crystal	space group	case	lab value	theory	remark	result
CaAu3B	P-6m2	-	-	MACE-MPA-0 (machine-learned potential)	-	lowest ω$_{opt}$(Γ) (< 0 if imaginary) -37.76 cm^-1
Ni2B	I4/mcm	at 4.5 GPa	-	PET-MAD-S 1.6 (machine-learned potential)	without LO-TO splitting	top zone-centre optical mode 501 cm^-1
Sr$_2$MnO$_2$Cl$_2$	I4/mmm	-	-	PBEsol	-	density of states within about 0.2 eV of the Fermi energy 0.323 states/eV per atom; spin polarisation of the electronic states near the Fermi level -71.73 %; modulus of rigidity (Hill average) 33.39 GPa; isotropic Young's modulus in the Voigt–Reuss–Hill (VRH) scheme 83.25 GPa; elastic stiffness constant C$_{11}$ 112.5 GPa; elastic stiffness constant C$_{12}$ 38.84 GPa
lanthanum orthoantimonate (LaSbO$_4$)	C2/c	-	-	r²SCAN+D4	-	conduction-band effective mass 0.46 m0
Mg2Y2LuIn	P-3m1	+0.75% biaxial strain in the (0001) plane	-	HSE06	-	calculated bandgap 0.00 eV
potassium hexafluoroantimonate(V) (KSbF$_6$)	Fm-3m	-	-	PBEsol	without LO-TO splitting	top zone-centre optical mode 642 cm^-1
CdGePAs	R3m	-	-	PET-OMAD-S (machine-learned potential)	-	bulk modulus K 59 GPa
LiAgMoO$_4$	I-4	-	-	r2SCAN	-	ΔH$_f$ -1.78 eV per atom
ordered ScZr$_{0.5}$Ti$_{0.5}$Cu$_4$	I4/mmm	-	-	PBEsol	without LO-TO splitting	top zone-centre optical mode 282 cm^-1
CoIn	Pm-3m	-	-	r²SCAN+SOC	-	magnetic moment 0.39 μ_B/atom
Mg$_2$Pd$_2$Sn	Immm	-	-	r2SCAN	without LO-TO splitting	top zone-centre optical mode 295 cm^-1
ordered Zr$_{0.25}$Ti$_{0.75}$TaSi	Amm2	-	-	TM	-	density of states within about 0.4 eV of the Fermi energy 0.574 states/eV per atom
NaScCdCl$_6$	P3	-	-	LDA	-	mean atomic volume 19.8 Å^3/atom
NbNi$_3$	Fmmm	-	-	r²SCAN+rVV10	-	density of states within about 0.4 eV of the Fermi energy 0.482 states/eV per atom
AlSb	F-43m	-2% biaxial strain in the (111) plane	-	PBEsol	-	energy difference ΔE with respect to the unstrained lattice 9.017 meV atom⁻¹; average of the two in-plane principal stresses (tension taken as positive) -2.461 GPa
ordered In$_{0.5}$Al$_{0.5}$N	R3m	biaxially strained by +0.8% in the (10-10) plane	In0.5Al0.5N (alloy, wurtzite, P63mc): optical gap 2.56 eV (film, sputtered on sapphire, degenerate n-type 10^20-10^21 cm-3, Burstein-Moss shifted)	DD-RSH-CAM	-	calculated min. direct gap 1.970 eV